| Formula | Symmetry | Theory | Result | measured |
|---|---|---|---|---|
| alpha-Cu3V2O8 | P-1 | DFT (r2SCAN) | density ρ 4.50 g/cc; formation energy with respect to competing phases 0 meV per atom | density 4.5 g/cm³ (mcbirneyite, calculated from X-ray cell) |
| ZrNdAs | P4/nmm, no. 129 | DFT (r2SCAN) | density ρ 7.17 g/cc; formation energy with respect to competing phases 60 meV per atom; total DOS at the Fermi energy 0.53 per eV per atom | - |